First-principles data

[HSE06] substitutional F at the O site in low-density amorphous InGaZnO4 (ρ = 5.24 g/cm³), O site originally coordinated by two Ga (1.80, 1.87 Å) and one Zn (1.95 Å), Fermi level at the CBM, referenced to ½F2 and ½O2 (remark: a learned potential made the glass; not checked against measurements; one site in one model; the ion has left its site, so it's more like an interstitial near a neutral vacancy): E^f (q = -1) = 0.32 eV
[binary-encounter-Bethe (BEB) theory on Hartree-Fock orbitals with an ωB97M-V threshold] gaseous V(NEtMe)4, name: tetrakis(ethylmethylamido)vanadium (remark: not checked against measurements; Hartree-Fock's electronic state may differ from DFT's): total ionisation cross section σ_ion for 50 eV electrons = 41.5 Å², total ionisation cross section σ_ion for 70 eV electrons = 44.5 Å², total ionisation cross section σ_ion for 100 eV electrons = 43.7 Å², total ionisation cross section σ_ion for 200 eV electrons = 35.1 Å², total ionisation cross section σ_ion for 500 eV electrons = 20.7 Å², total ionisation cross section σ_ion for 1000 eV electrons = 12.6 Å²
[rev-vdW-DF2] Al in place of one Sc atom 4.9 Å below the Al/Sc-terminated Al3Sc(111) surface (remark: this method missed its lab check on pure metals): substitution energy of Al for Sc relative to bulk Al and bulk Sc = 2.64 eV
[r2SCAN+rVV10] H adsorbed on clean NiAl(110), coverage 26.0 nm⁻², 0.92 nm² slab cell (remark: a rebuilt layer, which a real surface needn't reach): mean Bader charge of lifted surface Al bonded to 4 H from the added atoms, before modification = 1.51 e, mean Bader charge of lifted surface Al bonded to 4 H from the added atoms, after modification = 2.31 e, ⟨d(Al–Ni)⟩ before modification (unbroken back bonds, lifted surface Al bound to 4 added H) = 2.482 Å, average length of the intact Al–Ni back bonds after surface modification (lifted surface Al bonded to 4 added H) = 2.414 Å
[r2SCAN with semicore states] Ga-Zn-O in the amorphous phase (Ga:Zn at. ratio 5:1), Ga atom (bonded to 4 O at 1.79 to 1.86 Å), pristine structure from quench run 2 (remark: such values missed their lab check; a learned potential made the glass): ⁷¹Ga C_Q = -16.4 MHz
[r2SCAN+rVV10] a free-standing (112) film of 8 cation layers cut from tetragonal (P42/nmc) Hf0.5Zr0.5O2, indexed on a 3.6 × 3.6 × 5.2 Å cell, Hf and Zr in alternate planes, with 3 HCl taken up on each face per 37 Å² cell (remark: not checked against measurements): energy of the parent bulk crystal relative to the bulk monoclinic (P21/c) phase = 94.9 meV per cation
[LDA] wurtzite GaN co-doped with Zn (25% of cation sites) and Si (25% of cation sites), σ = 0, monodomain, single SQS configuration, Ga24Zn12Si12N48 (remark: not checked against measurements): elastic stiffness constant C11 = 358 GPa, elastic stiffness constant C12 = 138 GPa, elastic stiffness constant C13 = 108 GPa, elastic stiffness constant C33 = 408 GPa, elastic stiffness constant C44 = 94 GPa
[HSE06] β-silicon nitride, Er_Si defect, charge state -1 (remark: its small supercell probably lowers the symmetry): Er self-force constant along the softest principal axis = 22.4 eV/Å², intermediate principal on-site spring constant k_mid of erbium = 27.6 eV/Å², on-site force constant of Er along the stiffest direction = 33.9 eV/Å²
[TASK] near-interfacial V_O in a stack of nitrided SiO2 on the polar basal planes of 4H-SiC, SiO2/C-face 4H-SiC(000-1) after nitridation, within the amorphous SiO2 layer 1.5 Å from interface 2, bonded neighbors of the site: 2 Si (remark: one site in one model; the same calculation in HSE06 missed its lab check): Et − Ev (+2/0), 4H-SiC = 0.36 eV
[r2SCAN + Landauer transport] Mg at the Σ11 (113)[1-10] symmetric tilt grain boundary in fcc Ir, substituting for Ir, 8.16 solute atoms per nm² (remark: this method missed its lab check on pure metals' clean boundaries; may not be converged): segregation-induced change in GB specific resistance = 0.655 fΩ m², RA = 0.939 fΩ m², average reflection probability R = 65.7 %, ballistic Landauer conductance per unit area = 0.6991 ×10¹⁵ S/m²
[B2GP-PLYP-D3(BJ)//ωB97X-D3(BJ)] gas-phase dissociative ionization e⁻ + AlMe(dmae) → Al(dmae)⁺ + CH3 + 2 e⁻, dmae: 2-dimethylaminoethoxo (remark: not checked against measurements): thermochemical threshold at 0 K = 8.46 eV
[scalar-relativistic LDA] homonuclear pair of neutral krypton atoms in isolation, most stable electronic state found, E = 0 for the dissociated atoms (remark: the same calculation in r2SCAN missed its lab check on noble gases' repulsion below 80 eV): interaction energy at a separation of 0.3 Å = 8279.3 eV, interaction energy at a separation of 0.35 Å = 5601.9 eV, interaction energy at a separation of 0.4 Å = 3884.3 eV, interaction energy at a separation of 0.45 Å = 2783.8 eV, interaction energy at a separation of 0.5 Å = 2070.7 eV, interaction energy at a separation of 0.6 Å = 1140.4 eV
[r2SCAN-D4//ωB97X-D3(BJ)] loss of H⁻ from BiH3 on gas-phase electron attachment to leave neutral BiH2 (remark: not checked against measurements): thermochemical threshold at 0 K = 1.75 eV
[HSE06 at r2SCAN's lattice] ZB indium(III) phosphide, B_In defect, charge 0, Td symmetry, local vibrational mode: the 2nd highest of 2, 3-fold degenerate, in a phonon gap (remark: its lab check passed, but had no case like this): harmonic mode frequency ω (64-site supercell, Brillouin zone sampled at one point) = 232 1/cm
[r2SCAN+rVV10] SiCl4(ads) on a-SiO2, Si-CH3 site density 4.1 /nm², molecularly adsorbed at 0.69 per nm² (remark: not checked against measurements; one small patch, and a learned potential made the glass; at best metastable, as a reacted form is lower in r2SCAN+rVV10): adsorption energy E_ads (negative = exothermic) = -0.40 eV
[r2SCAN-D4//ωB97X-D3(BJ)] the gas-phase dissociative electron attachment e⁻ + OsS2 → OsS + S⁻ (remark: not checked against measurements): thermochemical threshold at 0 K = 3.34 eV
[PBEsol] aluminum (Al) [Fm-3m], Al-site Cu impurity at the edge dislocation (b = 1/2⟨110⟩), b = 1/2⟨110⟩, line direction ⟨112⟩, slip plane (111), defect spacing of 9.8 Å along the line: shortest interatomic distance to Cu at the core = 2.6 Å, q_Löwdin(Cu) at the dislocation core = 0.82 e, distance of the lowest-energy site from the dislocation core centre = 3.6 Å, excess Voronoi volume of its most stable site in the clean dislocation core = -2.0 %
[B2GP-PLYP-D3(BJ)//ωB97X-D3(BJ)] dissociative electron attachment to gas-phase W(CO)4(NH3) producing W(CO)4⁻ and NH3 (remark: not checked against measurements): thermochemical threshold at 0 K = -0.37 eV
[PBE0-D3(BJ)/SMD//B3LYP-D4] the aqueous cleavage of the Si-H bond of Si(GeH3)F2-H (a cluster model of SiGe) by OH⁻, 3 further explicit waters, etchant at 1 mol/L, associative path (remark: this method missed its lab check; no saddle was found, so a constrained structure stands in for it): Gibbs free energy of the first transition state (Si-O bond formation and H transfer) relative to the separated reactants at 25 °C = 41.8 kJ mol⁻¹
[ωB97M-V/C-PCM//B3LYP-D4] HF-induced Si–C bond rupture in Si(OH)3-CH2SiH3 (a molecular model of SiC or SiCO) in aqueous media, microsolvated by 2 additional H2O, c(etchant) = 1 mol/L, dissociative path (remark: this method missed its lab check): G(reactant complex) − G(separated reactants) at 25 °C = 24.6 kJ mol⁻¹, Gibbs energy of the first transition state relative to the separated reactants (Si-C breaks and 2 H transfers, 25 °C) = 164.3 kJ/mol, Gibbs free energy of the intermediate (bond cleaved, nothing in its place) relative to the separated reactants at 25 °C = 127.1 kJ mol⁻¹, TS2 free energy at 25 °C referenced to infinitely separated reactants (Si-F bond forming, 2 H transfers) = 148.8 kJ mol⁻¹, relative free energy of the product complex (PC) at 25 °C, with the sum of the isolated reactants set to zero = -82.9 kJ mol⁻¹
[r2SCAN+rVV10//rev-vdW-DF2] SiH adsorbed on the Si-terminated (10-11) surface of hexagonal MoSi2 (remark: the same calculation in rev-vdW-DF2 missed its lab check): ΔEf [SiH4(g)/H2(g) reference] = -0.91 eV
[r2SCAN+rVV10 on rev-vdW-DF2 geometries] bare α-Al2O3(0001), ordered monolayer of the thiol C12H23F3S (R-SH → RS* + H*, R = 12,12,12-trifluorododecyl, H* on a surface anion) (remark: not checked against measurements; a small difference, which magnifies errors): grafting energy per additional molecule between grafting densities of 2.56 and 3.41 nm⁻² (negative = favourable) = -2.6 eV
[scalar-relativistic LDA] pair of neutral Rb and Cd atoms in vacuum, most stable electronic state found, E = 0 for the dissociated atoms (remark: not checked against measurements): interaction energy at a separation of 0.3 Å = 10549.6 eV, interaction energy at a separation of 0.35 Å = 7179.6 eV, interaction energy at a separation of 0.4 Å = 5075.7 eV, interaction energy at a separation of 0.45 Å = 3571.1 eV, interaction energy at a separation of 0.5 Å = 2585.0 eV, interaction energy at a separation of 0.6 Å = 1469.9 eV
[r2SCAN on r2SCAN+rVV10 geometries] OH-covered β-Ga2O3(010) (terminal hydroxyl density 5.8 nm⁻², bridging hydroxyl density 5.8 nm⁻²), surface O atom (bonded to 2 Ga, and to Ga of the adsorbate; 1.7 Å below the adsorbate-free surface's top heavy atom) beside the adsorbed product of the step O-H* + GaMe3 → O-GaMe2* + CH4, adsorbed at an areal density of 0.73/nm² (remark: the product may have lower forms): ground-state QTAIM charge of O = -1.28 e, atoms-in-molecules (AIM) charge on O with the core vacancy present and its charge counted = -0.78 e